Computed values

Within HSEsol, Cl5 Sb1 (P6<sub>3</sub>/mmc) is found to have a formation energy per atom of -0.7 eV/atom.
Within r²SCAN+rVV10, Br4 Cr1 K2 (C2/m) is found to have a calculated smallest valence-to-conduction band separation at the same k-point of 1.58 eV.
As2 Hg2 I1 P1 (C2/c) was studied in a fit to the RPA's screening (on r²SCAN's bands), where its screening wave vector equals 1.22 Å⁻¹.
Within PBEsol+DMFT at 600 K with J = 0.44 eV and a fixed double counting, paramagnetic, rock-salt CoH (j: 0.44, double counting: fixed, kelvin: 600) is found to have a band gap of the paramagnetic state from DMFT of 0.0 eV, a DMFT mass renormalization of 1.8, a DMFT-calculated electronic heat capacity coefficient per f.u. of 21.9 mJ/(mol K²), a maximum persistent local magnetic moment along one axis in the paramagnetic state (DMFT) of 0.5 μ_B and a largest instantaneous local magnetic moment along one axis from DMFT of 1.41 μ_B.
Hf1 Nb2 Te2 Zr1 (P4mm) was studied in GGA-PBE, where its formation energy per atom equals -0.5 eV/atom.
Within r²SCAN+rVV10, C2 Co1 Gd1 (Amm2) is found to have a density ρ of 8.22 g/cc, an E<sub>hull</sub> (compound itself excluded from the hull) of 13 meV atom⁻¹, a cohesive energy of the solid of 6.53 eV/atom and a total DOS at the Fermi energy of 0.32 per eV per atom.
Mn1 Rh2 (Pnma) was studied in r2SCAN meta-GGA, where its formation energy per atom equals -0.2 eV/atom.
Ni2 O4 Sc1 (I4<sub>1</sub>/a) was studied in r2SCAN meta-GGA, where its density ρ equals 5.64 g/cc, its E<sub>hull</sub> (compound itself excluded from the hull) equals 59 meV atom⁻¹ and its cohesive energy of the solid equals 5.58 eV/atom.